PtNb2Si2 (Immm) by PET-OMat-S (machine-learned potential) → bulk modulus K 201 GPa
ordered Sr0.2Ca0.8Ag (P4/mmm) by PET-OMat-S (machine-learned potential) → bulk modulus K 35 GPa
yttrium oxide iodide (R-3m) by rev-vdW-DF2 → bulk modulus K 39 GPa
Sr2NaAuO4 (P4/mmm) by PBEsol → bulk modulus K 92 GPa